First-principles data

180° domain wall on (010) in polar orthorhombic (Pca21) Hf0.875Ti0.125O2, with the tetragonal pattern kept and the polar layers in register, one random arrangement of 216 sites by HSE06 on r²SCAN+rVV10 geometries (remark: not checked against measurements) → domain wall energy 216 mJ/m², mean barrier for the wall to move one step, held flat (with oxygen staying in its cation tetrahedron) 83 mJ/m²
180° ferroelectric domain wall lying in the (11-20) plane of wurtzite CdSe, the armchair inversion boundary, at -3% biaxial strain across the polar axis by LDA on r²SCAN+rVV10 geometries (remark: not checked against measurements) → domain wall energy 160.3 mJ/m², domain-wall migration barrier per unit area 138.2 mJ/m²
180° domain wall on (100) in polar orthorhombic (Pca21) HfO2, with the tetragonal pattern kept and the polar layers shifted by half a cell, strained across the polar axis by 0% along a and -3% along b by r²SCAN+rVV10 (remark: not checked against measurements) → domain wall energy 577.4 mJ/m², rigid-wall hopping barrier for one step, O staying in its cation tetrahedron 8.4 mJ/m², E_crit for rigid DW motion (0 K, O remaining in its cation tetrahedron) 1.1 MV/cm, polarization step across the wall, oxygen staying in its cation tetrahedron 118.8 μC/cm2, domain-wall expansion (wall-normal) 13 pm
the 180° domain wall on (11-20) in wurtzite Al0.750In0.250N, the armchair inversion boundary, one random arrangement of 240 sites by HSE06 on r²SCAN+rVV10 geometries (remark: not checked against measurements) → domain wall energy 292 mJ/m², mean domain-wall motion barrier (rigid planar wall, one step) 289 mJ/m²
180° ferroelectric domain wall lying in the (10-10) plane of wurtzite ZnO, the zigzag inversion boundary IDB*, at -1% biaxial strain across the polar axis by LDA on r²SCAN+rVV10 geometries (remark: not checked against measurements) → domain wall energy 202 mJ/m², domain-wall migration barrier per unit area 297.0 mJ/m²
the 180° domain wall on (10-10) in wurtzite Al0.833Mg0.083Zr0.083N, the zigzag inversion boundary IDB*, one random arrangement of 216 sites by LDA on r²SCAN+rVV10 geometries (remark: not checked against measurements) → domain wall energy 211 mJ/m²
180° domain wall on (100) in polar orthorhombic (Pca21) ZrO2, with the tetragonal pattern reversed and the polar layers in register, strained across the polar axis by -3% along a and 0% along b by DFT (r2SCAN) (remark: not checked against measurements) → domain wall energy 188.2 mJ/m², barrier for the whole domain wall to move one step, with oxygen crossing the cation plane 30.2 mJ/m², ΔP across the wall, with O crossing the cation plane 133.6 μC/cm2
180° ferroelectric domain wall lying in the (10-10) plane of wurtzite InN, the zigzag inversion boundary IDB*, at +4% biaxial strain across the polar axis by LDA on r²SCAN+rVV10 geometries (remark: not checked against measurements; one structure has almost no gap) → domain wall energy 173.4 mJ/m², domain-wall migration barrier per unit area 224.9 mJ/m²
180° ferroelectric domain wall lying in the (11-20) plane of wurtzite BN, the armchair inversion boundary by DFT (r2SCAN) (remark: not checked against measurements) → domain wall energy 926 mJ/m², domain-wall migration barrier per unit area 965.2 mJ/m², ΔP across the domain wall 425.5 μC/cm2
180° domain wall on (010) in polar orthorhombic (Pca21) Hf0.964La0.018Ta0.018O2, with the tetragonal pattern reversed and the polar layers in register, which is locally Pbca, one random arrangement of 168 sites by r²SCAN on r²SCAN+rVV10 geometries (remark: not checked against measurements) → domain wall energy -17 mJ/m²
180° ferroelectric domain wall lying in the (10-10) plane of wurtzite Al0.833Gd0.167N, the zigzag inversion boundary IDB*, one random arrangement of 216 sites by LDA on r²SCAN+rVV10 geometries (remark: not checked against measurements) → domain wall energy 193 mJ/m², mean domain-wall motion barrier (rigid planar wall, one step) 483 mJ/m²
180° ferroelectric domain wall lying in the (31-40) plane of wurtzite AlN, an IDB* with a kink every 3½ cells, whose step moves those kinks, at -4% biaxial strain across the polar axis by HSE06 on r²SCAN+rVV10 geometries (remark: not checked against measurements) → domain wall energy 328 mJ/m², domain-wall migration barrier per unit area 221.6 mJ/m²
180° ferroelectric domain wall lying in the (10-10) plane of wurtzite GaP, the zigzag inversion boundary IDB*, at +3% biaxial strain across the polar axis by DFT (r2SCAN) (remark: not checked against measurements) → domain wall energy 196.4 mJ/m², domain-wall migration barrier per unit area 463.8 mJ/m², ΔP across the domain wall 178.7 μC/cm2
180° ferroelectric domain wall lying in the (10-10) plane of wurtzite Al0.833Sc0.167N, the zigzag inversion boundary IDB*, one random arrangement of 216 sites by PBEsol on r²SCAN+rVV10 geometries (remark: not checked against measurements) → domain wall energy 197 mJ/m², mean domain-wall motion barrier (rigid planar wall, one step) 422 mJ/m²
180° ferroelectric domain wall lying in the (10-10) plane of wurtzite Al0.250In0.750N, the zigzag inversion boundary IDB*, one random arrangement of 216 sites by HSE06 on r²SCAN+rVV10 geometries (remark: not checked against measurements) → domain wall energy 228 mJ/m², mean domain-wall motion barrier (rigid planar wall, one step) 465 mJ/m²
the 180° domain wall on (10-10) in R3c LiTaO3, the X wall, at -2% biaxial strain across the polar axis by HSE06 on r²SCAN+rVV10 geometries (remark: not checked against measurements; the cell's two walls differ) → domain wall energy 93.7 mJ/m², domain-wall migration barrier per unit area 14.8 mJ/m²
the 180° domain wall on (31-40) in wurtzite SiC, an IDB* with a kink every 3½ cells, whose step moves those kinks, at +4% biaxial strain across the polar axis by LDA on r²SCAN+rVV10 geometries (remark: not checked against measurements) → domain wall energy 436.2 mJ/m², domain-wall migration barrier per unit area 224.3 mJ/m²
the 180° domain wall on (010) in polar orthorhombic (Pca21) Hf0.944Ti0.056O2, with the tetragonal pattern kept and the polar layers in register, one random arrangement of 216 sites by HSE06 on r²SCAN+rVV10 geometries (remark: not checked against measurements) → domain wall energy 318 mJ/m², mean barrier for the wall to move one step, held flat (with oxygen staying in its cation tetrahedron) 72 mJ/m²
the 180° domain wall on (10-10) in wurtzite BeO, the zigzag inversion boundary IDB*, at +4% biaxial strain across the polar axis by r²SCAN+rVV10 (remark: not checked against measurements) → domain wall energy 193.9 mJ/m², domain-wall migration barrier per unit area 422.7 mJ/m², depinning field for rigid motion of the whole domain wall at 0 K 30 MV/cm, ΔP across the domain wall 227.7 μC/cm2
180° ferroelectric domain wall lying in the (21-30) plane of wurtzite Ga0.815Sc0.185N, an IDB* with a kink every 2½ cells, whose step moves those kinks, one random arrangement of 216 sites by HSE06 on r²SCAN+rVV10 geometries (remark: not checked against measurements) → domain wall energy 268 mJ/m²
180° domain wall on (010) in polar orthorhombic (Pca21) Hf0.5Zr0.5O2, with the tetragonal pattern reversed and the polar layers in register, which is locally Pbca, cations ordered in planes that alternate along c, at -2% biaxial strain across the polar axis by r²SCAN+rVV10 (remark: not checked against measurements) → domain wall energy -69.7 mJ/m², rigid-wall hopping barrier for one step, O staying in its cation tetrahedron 460.0 mJ/m², E_crit for rigid DW motion (0 K, O remaining in its cation tetrahedron) 26 MV/cm, polarization step across the wall, oxygen staying in its cation tetrahedron 120.7 μC/cm2, domain-wall expansion (wall-normal) -4 pm
180° ferroelectric domain wall lying in the (10-10) plane of wurtzite AgI, the zigzag inversion boundary IDB*, at -3% biaxial strain across the polar axis by DFT (PBEsol) (remark: not checked against measurements; sensitive to the k-mesh; a lower form on the path isn't counted) → domain wall energy -46.7 mJ/m²
180° ferroelectric domain wall lying in the (21-30) plane of wurtzite MgS, an IDB* with a kink every 2½ cells, whose step moves those kinks, at -3% biaxial strain across the polar axis by DFT (PBEsol) (remark: not checked against measurements) → domain wall energy 117.6 mJ/m², domain-wall migration barrier per unit area 88.5 mJ/m², ΔP across the domain wall 122.0 μC/cm2
the 180° domain wall on (110) in tetragonal BaTiO3, with a and b clamped to SrTiO3 by DFT (PBEsol) (remark: not checked against measurements) → domain wall energy 19.5 mJ/m², domain-wall migration barrier per unit area 39.3 mJ/m², ΔP across the domain wall 83.7 μC/cm2
the 180° domain wall on (10-10) in wurtzite CuBr, the zigzag inversion boundary IDB*, at -3% biaxial strain across the polar axis by r²SCAN+rVV10 (remark: not checked against measurements; a lower form on the path isn't counted) → domain wall energy -70.3 mJ/m²
(110) 180° domain wall in tetragonal PbTiO3, at +1% biaxial strain across the polar axis by r²SCAN+rVV10 (remark: not checked against measurements) → domain wall energy 155.3 mJ/m², domain-wall migration barrier per unit area 49.2 mJ/m², depinning field for rigid motion of the whole domain wall at 0 K 2.0 MV/cm, ΔP across the domain wall 177.4 μC/cm2, domain-wall expansion (wall-normal) 0 pm, largest Bloch-like polar displacement in the wall 0.150 Å
the 180° domain wall on (10-10) in wurtzite Al0.574Mg0.213Ti0.213N, the zigzag inversion boundary IDB*, one random arrangement of 216 sites by LDA on r²SCAN+rVV10 geometries (remark: not checked against measurements) → domain wall energy 187 mJ/m², mean domain-wall motion barrier (rigid planar wall, one step) 280 mJ/m²
180° ferroelectric domain wall lying in the (11-20) plane of wurtzite Zn0.833Cd0.167O, the armchair inversion boundary, one random arrangement of 240 sites by r²SCAN+rVV10 (remark: not checked against measurements) → domain wall energy 195 mJ/m², mean domain-wall motion barrier (rigid planar wall, one step) 133 mJ/m²
(100) 180° domain wall in tetragonal PbTi0.583Zr0.417O3, one random arrangement of 180 sites by r²SCAN+rVV10 (remark: not checked against measurements) → domain wall energy 142 mJ/m²
180° ferroelectric domain wall lying in the (11-20) plane of wurtzite Al0.750Y0.250N, the armchair inversion boundary, one random arrangement of 240 sites by HSE06 on r²SCAN+rVV10 geometries (remark: not checked against measurements) → domain wall energy 222 mJ/m²
180° ferroelectric domain wall lying in the (11-20) plane of wurtzite Al0.500Sc0.250Y0.250N, the armchair inversion boundary, one random arrangement of 240 sites by r²SCAN on r²SCAN+rVV10 geometries (remark: not checked against measurements) → domain wall energy 166 mJ/m², mean domain-wall motion barrier (rigid planar wall, one step) 128 mJ/m²
180° ferroelectric domain wall lying in the (10-10) plane of wurtzite Zn0.500Mg0.500O, the zigzag inversion boundary IDB*, one random arrangement of 216 sites by LDA on r²SCAN+rVV10 geometries (remark: not checked against measurements) → domain wall energy 169 mJ/m², mean domain-wall motion barrier (rigid planar wall, one step) 217 mJ/m²